Calculated properties

formula  symmetry  case  theory  remark  result
wurtzite GaN  P63mc  B on Ga's site next to Be on Ga's site, charge 0, spin 1/2, about Cs symmetry, nucleus: Ga with 4 N at 1.94 to 2.00 Å, 2.81 Å from the atom with the most spin  PBEsol on HSE06 geometries  the isotropic part lacks core polarization  ⁶⁹Ga isotropic hyperfine coupling -2.26 MHz; ⁶⁹Ga anisotropic hyperfine parameter b (A∥ = a + 2b) 0.32 MHz
TaN  P-62m  vanadium dopant on a Ta site, the lowest of the inequivalent sites, rich limits set by the pure elements or spontaneous vacancies, ignoring other compounds  optB86b-vdW on r2SCAN geometries  not checked against measurements; may not be converged with the cell's size  defect formation energy of dissolved V, Ta-rich chemical potentials, bulk V reference 0.41 eV; defect formation energy of dissolved V, N-rich chemical potentials, bulk V reference -2.27 eV
H_i near the Si3N4/GaN(1-100) interface  -  1.3 Å into the amorphous Si3N4 from interface 2, bonded to 1 N at charge +1, bonded to 1 Si at charge -1, Fermi level at the VBM of GaN, against H2 molecules  HISS  one site in one model; the H stays a proton, with its electrons on the stack's own atoms; not checked against measurements  formation energy of the defect with charge q = 0 1.98 eV
bare In0.5Ga0.5As(110)  -  S atom (in F3S, which has no bond to the surface; bonded to 3 F) of reacted SF6 (split into F3S (with no bond to the surface), F (on In), F (on As) and F (on Ga)), coverage 0.69 per nm²  r2SCAN on r2SCAN+rVV10 geometries  the alloy is an ordered stand-in; other products may be lower; less sure, as electrons probably drifted into a level that the hole pulls down; a charge-transfer final state, so the main line may lie higher  Bader charge on S in the core-hole state, including the charge of the hole 2.08 e; extra electrons in the adsorbate's Bader volumes with the core hole relative to the ground state (overestimate of charge transfer) 0.67
amorphous In-Zn oxide (In:Zn = 1:3)  -  Zn atom (bonded to 3 O; to 4 O without the defect; 3.38 Å from the defect) at an O vacancy holding two H (charge +2; as one H on metal and a hydroxyl; the missing O was bonded to 4 Zn; nearest metals Zn at 1.9 Å, Zn at 1.9 Å, Zn at 2.1 Å, Zn at 3.2 Å and Zn at 3.4 Å)  HSE06 on r2SCAN geometries  such values missed their lab check; a learned potential made the glass  ⁶⁷Zn quadrupole coupling constant (C_Q) 54.8 MHz
the reaction 3 Al(CH3CH(CH2)CH3)3(g) + 2 NiCp(NO)(g) → Ni2Al3(s) + 2 CpH(g) + 9 CH3C(CH2)CH3(g) + 7/2 H2(g) + 2 NO(g)  -  -  optB88-vdW//rev-vdW-DF2  this method missed its lab check, putting depositions too far uphill  electronic energy change of the reaction, ΔE 5.34 eV; reaction free energy at 200 °C with each gas at 1 bar -4.10 eV; reaction free energy at 300 °C with each gas at 1 bar -5.81 eV; reaction free energy at 400 °C with each gas at 1 bar -7.51 eV
bare CoSi2(111), ending in a Si-Co-Si trilayer  -  C atom (bonded to H, 2 C and Pt; one of 3 alike) of intact adsorbed Pt(MeCp)Me3, coverage 0.91 per nm²  r2SCAN ΔSCF on r2SCAN+rVV10 geometries  not checked against measurements  core-level C 1s binding-energy shift (relative to C bonded to H, 2 C and Pt in gaseous Pt(MeCp)Me3, a mean over 3 such atoms, after adding the adsorbate-free surface's work function) -0.17 eV; initial-state part of the C 1s shift (relative to C bonded to H, 2 C and Pt in gaseous Pt(MeCp)Me3, a mean over 3 such atoms, after adding the adsorbate-free surface's work function) 1.89 eV; final-state (screening) part of the C 1s shift (relative to C bonded to H, 2 C and Pt in gaseous Pt(MeCp)Me3, a mean over 3 such atoms, after adding the adsorbate-free surface's work function) -2.06 eV
structurally amorphous Ti45C30N25  -  melt-quenched  r2SCAN on PBEsol geometries  some light atoms bonded to each other; a learned potential made the glass  D(EF) 0.35 states/(eV atom)